[r²SCAN+rVV10] W(110) (clean surface), surface W atom (bonded to 10 W, and to 3 C of the adsorbate; level with the adsorbate-free surface's top heavy atom) beside intact adsorbed PhSH, coverage 0.88 per nm² (remark: at best metastable, as a reacted form is lower): d_min(W–W) = 2.68 angstrom, maximum bond distance r_max(W–W) = 3.15 angstrom, shortest W–C bond length to the adsorbate = 2.20 angstrom, maximum bond length r_max(W–C_ads) = 2.43 angstrom